DFT results

ordered W₀.₅Mo₀.₅Si₂ (Cmmm, no. 65)
functional: DFT-PBE
remark: doubtful
density of states within about 0.2 eV of the Fermi level: 0.087 states/eV per atom

WMoCo2 (Cmmm)
functional: DFT (LDA)
density of states within about 0.2 eV of the Fermi level: 0.599 states/eV per atom
mean Fermi velocity: 4.904 10⁵ m/s

Th₂In (I4/mcm, no. 140)
functional: DFT (LDA)
density of states within about 0.2 eV of the Fermi level: 1.070 states/eV per atom

CaF2-type NiSi₂
functional: DFT-PBE
density of states within about 0.2 eV of the Fermi level: 0.304 states/eV per atom
mean Fermi velocity: 6.913 10⁵ m/s

HfZrN2 (P-6m2), +2.25% biaxial strain in the (10-10) plane
functional: DFT-PBEsol
density of states within about 0.2 eV of the Fermi level: 0.282 states/eV per atom
energy relative to the unstrained cell: 20.21 meV/atom
mean in-plane stress, positive in tension: 12.14 GPa

HfNb2CN2 (P3m1), +1.5% biaxial strain in the (0001) plane
functional: BLYP
density of states within about 0.2 eV of the Fermi level: 0.476 states/eV per atom
energy relative to the unstrained cell: 5.839 meV/atom
mean in-plane stress, positive in tension: 5.602 GPa

Zr₂Au₂In (P4/mbm, no. 127), on the lattice of Zr2Ni2In
functional: DFT (LDA)
density of states within about 0.2 eV of the Fermi level: 0.521 states/eV per atom

Nb₄CNS₂ (P3̄m1, no. 164), +3.6% shear strain between [1-100] and [0001]
functional: RPBE
density of states within about 0.2 eV of the Fermi level: 0.554 states/eV per atom

Ag₆GaSb (Pmm2, no. 25)
functional: DFT-PBEsol
density of states within about 0.2 eV of the Fermi level: 0.260 states/eV per atom

P2O2Se (I4/mmm)
functional: DFT-r2SCAN
remark: doubtful
density of states within about 0.2 eV of the Fermi level: 0.077 states/eV per atom

Co₂RuSi (Fm3̄m, no. 225)
functional: DFT-PBE
density of states within about 0.2 eV of the Fermi level: 1.149 states/eV per atom
mean Fermi velocity: 2.530 10⁵ m/s
spin polarisation near the Fermi level: -53.33 %
largest spin moment on one atom: 1.460 μB

orthorhombic Cu₂GeSe₃, +0.5% biaxial strain in the (001) plane
functional: MS2
density of states within about 0.2 eV of the Fermi level: 0.135 states/eV per atom

LiAlNb₂O₆ (Pmm2, no. 25)
functional: LAK
density of states within about 0.2 eV of the Fermi level: 0.298 states/eV per atom

ZnB₄Ge (Pmmm, no. 47)
functional: DFT (LDA)
density of states within about 0.2 eV of the Fermi level: 0.215 states/eV per atom

GeWO₅ (Pm, no. 6), on the lattice of SnWO5
functional: DFT-PBEsol
remark: doubtful
density of states within about 0.2 eV of the Fermi level: 0.068 states/eV per atom

Ca₂Cd₃As₃ (P4mm, no. 99)
functional: DFT-r2SCAN
remark: doubtful
density of states within about 0.2 eV of the Fermi level: 0.315 states/eV per atom

TeMoO₆ (P4/mmm, no. 123), at 6 GPa
functional: MS2
remark: doubtful: the average over energy may be far from the value at the Fermi level itself, and can even change the other way
density of states within about 0.2 eV of the Fermi level: 0.043 states/eV per atom

BaMoO₃ (Pm3̄m, no. 221), at 20 GPa
functional: LAK
density of states within about 0.2 eV of the Fermi level: 0.357 states/eV per atom

AuAlN₂ (R3m, no. 160)
functional: rSCAN
density of states within about 0.2 eV of the Fermi level: 0.585 states/eV per atom
mean Fermi velocity: 2.871 10⁵ m/s

Nb₂ReMoS₈, nanosheet
functional: GFN1-xTB (tight binding)
density of states within about 0.2 eV of the Fermi level: 0.579 states/eV per atom

MoNiSi₄ (R3̄m, no. 166), at 2.5 GPa
functional: DFT-PBE
remark: doubtful
density of states within about 0.2 eV of the Fermi level: 0.281 states/eV per atom

BiVSe₄ (Cmmm, no. 65), on the lattice of BiNbSe4
functional: PW91
density of states within about 0.2 eV of the Fermi level: 0.743 states/eV per atom

Ti₄In₂CO (P3̄m1, no. 164)
functional: DFT-PBEsol
density of states within about 0.2 eV of the Fermi level: 0.549 states/eV per atom

TaTi2Se6 (C2/m)
functional: r²SCAN+rVV10
density of states within about 0.2 eV of the Fermi level: 0.409 states/eV per atom